First-principles data

Formula; Symmetry; Theory; Volume [Å³ per atom]
Ir4Sb3AsTe4; Cm; r2SCAN meta-GGA; 22.6